First-principles data

## monoclinic HZO (HfZrO4) in Pc, monoclinic, oxygen self-interstitial, polar orthorhombic phase, Hf and Zr in alternate (001) planes, charge -1, spin 1/2, about C1 symmetry, nucleus: Zr with 8 O at 2.07 to 2.51 Å, 2.11 Å from the atom with the most spin
DD-PBE0 on HSE06 geometries results
remark: this charge is never the stable one; the isotropic part lacks core polarization
axial hyperfine parameter b of ⁹¹Zr (defined by A∥ = a + 2b): -0.83 MHz

## monoclinic ZrO2 in P21/c, vacancy of O, charge -1, spin 1/2, on the O site with 4 Zr at a mean 2.21 Å, about C1 symmetry, nucleus: Zr with 7 O at 2.05 to 2.29 Å, 5.81 Å from the atom with the most spin
DD-PBE0 on HSE06 geometries results
remark: hardly checked against measurements for such a metal; the orbital term is left out, and may be large; the isotropic part lacks core polarization
axial hyperfine parameter b of ⁹¹Zr (defined by A∥ = a + 2b): 0.60 MHz